First-principles data

Calculations on a Cl atom (bonded to 3 Mo of the surface; one of 2 alike) of reacted BCl3 (split into BCl (on Mo) and 2 × Cl (on Mo)) on clean Mo(110) (surface coverage 0.89 nm⁻²) with r2SCAN+rVV10 (remark: other products may be lower) yield a d_min(Cl_ads–Mo_surf) of 2.50 Å, a max. Cl-Mo bond length (adsorbate-substrate) of 2.56 Å and a vertical offset Δz from the highest non-H atom of the pre-adsorption surface of 1.9 Å.